NbIr3 (Pm-3m), (311) surface, 5.9 Å film
functional: r2SCAN
mean nearest-neighbor separation: 2.629 Å
z_max − z_min of the slab's atomic positions: 4.454 Å
minimum atomic pair distance r_min: 2.600 Å

Ni2Cu2Al3 (R3m), (11-20) surface, 4.0 Å film
functional: r2SCAN
mean nearest-neighbor separation: 2.416 Å
z_max − z_min of the slab's atomic positions: 2.969 Å
minimum atomic pair distance r_min: 2.337 Å

Ni₂Cu (C2/c), (001) face, 6.1 Å thin film
functional: r2SCAN
mean nearest-neighbor separation: 2.445 Å
z_max − z_min of the slab's atomic positions: 4.149 Å
minimum atomic pair distance r_min: 2.432 Å

CaRuCuSi₂ (I4̄m2), (100) face, 11.9 Å thin film
functional: r2SCAN
mean nearest-neighbor separation: 2.480 Å
z_max − z_min of the slab's atomic positions: 10.39 Å
minimum atomic pair distance r_min: 2.295 Å

Hg₂ZnSTe₂ (P3m1), (112̄0) face, 6.5 Å thin film
functional: r2SCAN
mean nearest-neighbor separation: 2.541 Å
z_max − z_min of the slab's atomic positions: 5.135 Å
minimum atomic pair distance r_min: 2.251 Å

BaCa₂Au₂ (I4/mmm), (100) face, 4.8 Å thin film
functional: r2SCAN
mean nearest-neighbor separation: 2.943 Å
z_max − z_min of the slab's atomic positions: 3.627 Å
minimum atomic pair distance r_min: 2.764 Å

LaRu₂GeN (Cmcm), (100) face, 7.9 Å thin film
functional: r2SCAN
mean nearest-neighbor separation: 2.148 Å
z_max − z_min of the slab's atomic positions: 6.083 Å
minimum atomic pair distance r_min: 1.801 Å

NaO₂Br (P2₁/c), (010) face, 5.7 Å thin film
functional: HSE06
mean nearest-neighbor separation: 1.873 Å
z_max − z_min of the slab's atomic positions: 3.884 Å
minimum atomic pair distance r_min: 1.721 Å

AsSBr (P21/m), sheet, 2 layers
functional: HSE06+D3
mean nearest-neighbor separation: 2.434 Å
geometric thickness (center to center of the outermost atoms): 10.09 Å
mean interlayer distance: 6.493 Å

YCuBC (P4/nmm), (100) face, 5.3 Å thin film
functional: r2SCAN
mean nearest-neighbor separation: 1.870 Å
z_max − z_min of the slab's atomic positions: 3.572 Å
minimum atomic pair distance r_min: 1.409 Å

Sn₄PtS₅Se₅ (Cm), 2D form, layer number N = 1
functional: r²SCAN+D3(BJ)
mean nearest-neighbor separation: 2.552 Å
geometric thickness (center to center of the outermost atoms): 3.458 Å
unit-cell parameter a: 3.716 Å
lattice constant b: 31.98 Å

hexagonal U₃O₈, (101̄0) face, 5.9 Å thin film
functional: PBEsol
mean nearest-neighbor separation: 2.012 Å
z_max − z_min of the slab's atomic positions: 4.737 Å
minimum atomic pair distance r_min: 1.944 Å

BaCu₂Al, film with its surfaces parallel to the (112̄0) planes, ~13 Å thick, indexed on the ordered crystal's axes, outermost Ba replaced by Ca
functional: PBEsol
mean nearest-neighbor separation: 2.614 Å
geometric thickness (center to center of the outermost atoms): 10.57 Å
separation between a replacement atom and the closest atom in the rest of the thin film: 2.975 Å

V (Im-3m), (0001) surface, 10.6 Å film
functional: r2SCAN
mean nearest-neighbor separation: 2.423 Å
z_max − z_min of the slab's atomic positions: 9.616 Å

Ti₃Ni₂ (P4/mmm), (110) face, 8.4 Å thin film
functional: r2SCAN
mean nearest-neighbor separation: 2.462 Å
z_max − z_min of the slab's atomic positions: 6.996 Å
minimum atomic pair distance r_min: 2.370 Å

BeHgS₂ (Pna2₁), (100) face, 12.8 Å thin film
functional: HSE06
mean nearest-neighbor separation: 2.172 Å
z_max − z_min of the slab's atomic positions: 11.29 Å
minimum atomic pair distance r_min: 1.984 Å